r²SCAN run on Sr3In9Ga2 (Immm) finished: unscreened plasma energy of free electrons = 4.10 eV, least unscreened plasma energy over polarisations = 3.48 eV, lowest plasmon = 11.14 eV, plasmonic quality −ε1/ε2 at 633 nm = 0.33, sunlight absorbed by an opaque piece = 31 %, daylight through a 10 nm film = 17 %
r²SCAN run on TiNi4Pt (F-43m) finished: unscreened plasma energy of free electrons = 3.04 eV, plasmonic quality −ε1/ε2 at 633 nm = 0.16, sunlight absorbed by an opaque piece = 34 %, daylight through a 10 nm film = 15 %, mean interband ε2 from 800 to 2500 nm = 68
r²SCAN run on CrAl5 (R-3c) finished: unscreened plasma energy of free electrons = 3.35 eV, least unscreened plasma energy over polarisations = 3.11 eV, lowest plasmon = 17.08 eV, sunlight absorbed by an opaque piece = 36 %, daylight through a 10 nm film = 9 %, width of hyperbolic range = 0.00 eV
r²SCAN run on Mn8N (I4/mmm) finished: unscreened plasma energy of free electrons = 3.35 eV, lowest plasmon = 14.61 eV, sunlight absorbed by an opaque piece = 51 %, daylight through a 10 nm film = 35 %, width of hyperbolic range = 0.00 eV, mean interband ε2 from 800 to 2500 nm = 23
r²SCAN run on TaNiCu2 (Pmmn) finished: unscreened plasma energy of free electrons = 4.02 eV, least unscreened plasma energy over polarisations = 2.54 eV, lowest plasmon = 16.00 eV, sunlight absorbed by an opaque piece = 44 %, daylight through a 10 nm film = 19 %, width of hyperbolic range = 0.00 eV
r²SCAN+rVV10 run on SmYbSe3 (Cmcm) finished: unscreened plasma energy of free electrons = 0.57 eV, least unscreened plasma energy over polarisations = 0.37 eV, lowest plasmon = 17.53 eV, sunlight absorbed by an opaque piece = 76 %, daylight through a 10 nm film = 71 %, width of hyperbolic range = 0.00 eV
r²SCAN run on GdNi5 (P6/mmm) finished: unscreened plasma energy of free electrons = 4.37 eV, least unscreened plasma energy over polarisations = 4.15 eV, lowest plasmon = 8.12 eV, plasmonic quality −ε1/ε2 at 633 nm = 0.25, sunlight absorbed by an opaque piece = 36 %, daylight through a 10 nm film = 21 %
r²SCAN run on MgRh2Sb (P4/mmm) finished: unscreened plasma energy of free electrons = 5.88 eV, least unscreened plasma energy over polarisations = 4.74 eV, lowest plasmon = 17.80 eV, sunlight absorbed by an opaque piece = 42 %, daylight through a 10 nm film = 27 %, width of hyperbolic range = 0.00 eV
r²SCAN run on CaPd4Ag8 (I4/mmm) finished: unscreened plasma energy of free electrons = 5.42 eV, least unscreened plasma energy over polarisations = 5.36 eV, plasmonic quality −ε1/ε2 at 633 nm = 0.54, sunlight absorbed by an opaque piece = 33 %, daylight through a 10 nm film = 38 %, width of hyperbolic range = 0.00 eV
r²SCAN run on Ba2BiMgO6 (Fm-3m) finished: unscreened plasma energy of free electrons = 1.53 eV, lowest plasmon = 1.21 eV, width of clear window above plasmon = 1.86 eV, sunlight absorbed by an opaque piece = 82 %, daylight through a 10 nm film = 95 %, mean interband ε2 from 800 to 2500 nm = 2.3
r²SCAN run on BaCa2Au9 (R-3m) finished: unscreened plasma energy of free electrons = 3.95 eV, least unscreened plasma energy over polarisations = 3.74 eV, plasmonic quality −ε1/ε2 at 633 nm = 1.3, sunlight absorbed by an opaque piece = 32 %, daylight through a 10 nm film = 45 %, width of hyperbolic range = 0.00 eV
r²SCAN run on Ti2WPd (P4/mmm) finished: unscreened plasma energy of free electrons = 4.64 eV, least unscreened plasma energy over polarisations = 3.53 eV, lowest plasmon = 12.72 eV, plasmonic quality −ε1/ε2 at 633 nm = 0.11, sunlight absorbed by an opaque piece = 38 %, daylight through a 10 nm film = 15 %
r²SCAN run on ErCr2Si2 (I4/mmm) finished: unscreened plasma energy of free electrons = 3.11 eV, least unscreened plasma energy over polarisations = 2.66 eV, lowest plasmon = 17.66 eV, sunlight absorbed by an opaque piece = 51 %, daylight through a 10 nm film = 24 %, width of hyperbolic range = 0.00 eV
r²SCAN run on CaCu4Ag8 (I4/mmm) finished: unscreened plasma energy of free electrons = 6.80 eV, least unscreened plasma energy over polarisations = 6.45 eV, lowest plasmon = 7.52 eV, plasmonic quality −ε1/ε2 at 633 nm = 2.8, sunlight absorbed by an opaque piece = 20 %, daylight through a 10 nm film = 48 %
r²SCAN run on Sr3In9Ge2 (Immm) finished: unscreened plasma energy of free electrons = 3.88 eV, least unscreened plasma energy over polarisations = 3.25 eV, lowest plasmon = 11.31 eV, plasmonic quality −ε1/ε2 at 633 nm = 0.31, sunlight absorbed by an opaque piece = 32 %, daylight through a 10 nm film = 18 %
r²SCAN+rVV10 run on SiSe2F5 (C2/m) finished: unscreened plasma energy of free electrons = 1.70 eV, least unscreened plasma energy over polarisations = 0.06 eV, lowest plasmon = 1.33 eV, interband onset = 3.75 eV, width of clear window above plasmon = 2.42 eV, sunlight absorbed by an opaque piece = 84 %
r²SCAN run on Sr3Au2Ge4 (C2/m) finished: unscreened plasma energy of free electrons = 2.87 eV, least unscreened plasma energy over polarisations = 1.68 eV, lowest plasmon = 12.29 eV, sunlight absorbed by an opaque piece = 55 %, daylight through a 10 nm film = 33 %, width of hyperbolic range = 0.13 eV
r²SCAN+rVV10 run on Ba2NiPd (R3m) finished: unscreened plasma energy of free electrons = 2.26 eV, least unscreened plasma energy over polarisations = 2.12 eV, lowest plasmon = 7.87 eV, sunlight absorbed by an opaque piece = 53 %, daylight through a 10 nm film = 36 %, width of hyperbolic range = 0.00 eV
r²SCAN run on CrIrAl2 (Fm-3m) finished: unscreened plasma energy of free electrons = 3.85 eV, lowest plasmon = 20.91 eV, sunlight absorbed by an opaque piece = 54 %, daylight through a 10 nm film = 37 %, mean interband ε2 from 800 to 2500 nm = 18
r²SCAN run on SrAg4In2Al (R-3m) finished: unscreened plasma energy of free electrons = 5.51 eV, least unscreened plasma energy over polarisations = 2.72 eV, lowest plasmon = 9.64 eV, plasmonic quality −ε1/ε2 at 633 nm = 0.62, sunlight absorbed by an opaque piece = 30 %, daylight through a 10 nm film = 22 %
r²SCAN run on LaMg9Pd2 (I41/amd) finished: unscreened plasma energy of free electrons = 2.97 eV, least unscreened plasma energy over polarisations = 2.78 eV, lowest plasmon = 10.70 eV, plasmonic quality −ε1/ε2 at 633 nm = 0.97, sunlight absorbed by an opaque piece = 28 %, daylight through a 10 nm film = 33 %
r²SCAN run on SrPd6Al4 (P-6m2) finished: unscreened plasma energy of free electrons = 3.95 eV, least unscreened plasma energy over polarisations = 3.87 eV, lowest plasmon = 15.54 eV, plasmonic quality −ε1/ε2 at 633 nm = 0.47, sunlight absorbed by an opaque piece = 38 %, daylight through a 10 nm film = 32 %
r²SCAN run on Ca2Ni4AlSn3 (P-4m2) finished: unscreened plasma energy of free electrons = 4.67 eV, least unscreened plasma energy over polarisations = 3.95 eV, lowest plasmon = 14.11 eV, plasmonic quality −ε1/ε2 at 633 nm = 0.36, sunlight absorbed by an opaque piece = 36 %, daylight through a 10 nm film = 37 %
r²SCAN run on Ti2Mo2C3 (C2/m) finished: unscreened plasma energy of free electrons = 4.18 eV, least unscreened plasma energy over polarisations = 3.94 eV, lowest plasmon = 23.42 eV, sunlight absorbed by an opaque piece = 43 %, daylight through a 10 nm film = 23 %, width of hyperbolic range = 0.00 eV